First-principles data

1. Ca2P3Pt7Zn [I-4m2], neutral vacancy on the Pt sublattice (VPt) (site 1 of 4), supercell of 26 atoms: HSEsol DOS within ~0.4 eV of EF 0.262 states/eV per atom
2. CoPdZr4 [P4/mcc], (1 1 0) slab, 9.1 Å thin film: optPBE-vdW DOS within ~0.2 eV of EF 1.118 states/eV per atom
3. FeIr3Ru, film with its surfaces parallel to the (001) planes, ~10 Å thick, indexed on the ordered crystal's axes: BEEF-vdW electron work function 5.41 eV
4. AgAu6Sn5 [Pm]: LDA DOS within ~0.4 eV of EF 0.377 states/eV per atom
5. wolframite-type GaTaO4 [P2/c], Sc substituting for Ga, 1 in 4: PBEsol substitution energy E_sub -4.39 eV
6. fluorite calcium fluoride, Ca-site Cr (CrCa), 1/8 substitution: PBEsol substitution energy E_sub 6.23 eV
7. Pb4Sn2SeTe5 [P3m1]: HSE06 computed largest gap near EF 0.808 eV, computed energy gap between occupied and unoccupied states 0.808 eV
8. TiPd2In [Fm-3m]: PET-OMat-S (machine-learned potential) (remark: without LO-TO splitting) maximum zone-center phonon frequency (no LO-TO splitting) 173 1/cm
9. CGa2Ti6 [Fm-3m], Ga-site Si (SiGa), 1/8 substitution: HSE06 (remark: doubtful) total magnetic moment per cell 8.36 Bohr magnetons
10. In2N6Sc3Y [P3m1]: r2SCAN a-axis length 3.276 Å, c-axis length 15.91 Å
11. TaV2 [P6_3/mmc], (10-10) slab, 4.4 Å thin film: HSE06 (remark: doubtful: it includes the strain energy of another functional's geometry) surface energy σ 3.12 J/m^2
12. NbRu3 [I4/mmm], (100) surface, 3.8 Å film: LDA (remark: doubtful: it includes the strain energy of another functional's geometry) surface energy σ 3.01 J/m^2
13. Ag2SnSTe2 [Cmc21], (100) surface, 13.2 Å film: PET-OMat-S (machine-learned potential) surface energy σ 0.08 J/m^2
14. GdNi4As2 [P42/mnm]: HSE12s computed bandgap energy 0.00 eV
15. Rh3Ti2, film with its surfaces parallel to the (001) planes, approximately 8 Å thick, with Ni on the outermost Rh sites: PBEsol DOS within ~0.2 eV of EF 1.320 states/eV per atom
16. Cd4S4TeZn [I-4m2], (1 0 0) slab, 8.3 Å thin film: LDA (remark: doubtful: it includes the strain energy of another functional's geometry) surface energy σ 0.45 J/m^2